Simulation summary

The ($\mathrm{Ti_{Hf}}$–$\mathrm{Mg_{Hf}}$) defect complex in monoclinic hafnium oxide [No. 14] (net spin moment: 0 μB for charge -2, 1 μB for charge -3) was studied in HSE06 (remark: the pair isn't bound at some charges; the host also self-traps holes; such energies were too low in their lab check), where its vertical emission energy for radiative hole capture at charge state -3 equals 3.32 eV and its vertical photoionization energy for hole emission from charge state -2 equals 5.45 eV.

Within DD-r2SCAN, C on O's site next to interstitial H in HfZrO4 [Pc] (on the O site with 1 Hf + 2 Zr neighbours at a mean 2.11 Å, net spin 0 μB at charge +3 and 1 μB at charge +2, in a metastable form at charge +2) (remark: it has rearranged away from the named sites; one charge is never the lowest (negative U); such values missed their lab check) is found to have a vertical photoluminescence energy for electron capture at charge +3 of 0.52 eV and a vertical photoionisation energy for electron release from charge state +2 of 5.69 eV.

The ($\mathrm{V_{O}}$–$\mathrm{C_{Si}}$) defect complex in quartz (silica) [No. 154] (total magnetic moment 1 μB for q = +1 and 0 μB for q = 0, metastable configuration at q = 0) was studied in HISS (remark: one charge is never the lowest (negative U); such values missed their lab check), where its vertical photoluminescence energy for electron capture at charge +1 equals 1.75 eV, its vertical photoionisation energy for electron release from charge state 0 equals 8.71 eV, its vertical emission energy for radiative hole capture at charge state 0 equals 0.26 eV and its vertical photoionization energy for hole emission from charge state +1 equals 7.22 eV.

The $\mathrm{Ti_{Sn}}$ defect in rutile tin dioxide (net spin moment: 1 μB for charge +1, 0 μB for charge 0) was studied in DD-r2SCAN (remark: such values missed their lab check), where its vertical photoluminescence energy for electron capture at charge +1 equals 1.68 eV and its vertical photoionization energy for hole emission from charge state +1 equals 2.31 eV.